Compound & Case & Functional & Remark & Relative electronic energy of the singlet (triplet = 0) [eV] \\
\hline
gaseous MoOS & name: oxosulfidomolybdenum & PBE0-D3(BJ)//ωB97X-D3(BJ) & the singlet is spin-contaminated, so the true gap is probably about twice this & 0.26 \\